First-principles data

compound & symmetry & theory & mean Bader basin volume (C) [Å³] & mean Bader basin volume (H) [Å³] & mean Bader basin volume (N) [Å³] \\
\hline
C$_{4}$H$_{9}$N & #14 & r2SCAN+rVV10 & 8.4 & 6.3 & 13.6 \\